DFT results

We ran DFT (LDA) on Ta₃Pd (Cmmm, orthorhombic) (under 8 GPa pressure) and found that its DOS within ~0.2 eV of EF is 0.820 states/eV per atom and its mean Fermi velocity ⟨vF⟩ is 4.578 10⁵ m/s.
When PtZrSe₃Te (Pm, monoclinic) (-1.5% [001] uniaxial strain) is calculated with r²SCAN+rVV10, the longest Pt–X distance (X = first-shell neighbor) is 2.695 angstrom and the average lateral strain is 0.420 %.